Calculated properties

1. VCu3O6 (space group Cmc21), (100) surface, 7.9 Å film: PET-OMat-S (machine-learned potential) specific surface energy 0.4 J/m^2
2. tetragonal Ti<sub>2</sub>Ge (space group P4/nmm, No. 129), neutral interstitial H atom (H<sub>i</sub>), 24-atom host supercell, Ti-rich regime: HSE06 (remark: doubtful: it includes the strain energy of another functional's geometry) defect formation enthalpy ΔH<sub>f</sub> -0.8 eV
3. rhombohedral BaSr<sub>2</sub>Cu(11-20) surface (space group R-3m, No. 166), 6.5 Å slab: r2SCAN+SOC calculated E<sub>g</sub> 0.0 eV
4. Ba4FeCuO4F4 (space group Cmmm): HSE06 (remark: doubtful) maximum spin magnetic moment on a single atom 3.441 Bohr magnetons